First-principles data

LiBaPrTeO6 (F-43m) by DFT (r2SCAN) → formation energy -2.4 eV per atom
SnCdSe2, sheet, +3% uniaxial strain along a shortest lattice vector, other dimensions held by HSE06@PBE (remark: doubtful) → E_vac − E_VBM 5.9 eV